Cd2Hg4Zn6Te3Se9 (Fmm2, orthorhombic) by DFT (PBEsol) -> energy of mixing from CdHg2Zn3Se6 and CdHg2Zn3Te6 in the Pmm2 structure 8.657 meV/atom